Calculated properties

Task: estimate the HSE06+D3(BJ) result for Pt2Sn3S10 in C2/m.
Answer: electron effective mass 0.73 m₀

Task: estimate the PBEsol result for In4K4AsP3 in P1 (remark: doubtful: it relaxed to a cell whose proportions differ from the given one's by over 8%).
Answer: electron effective mass 0.20 m₀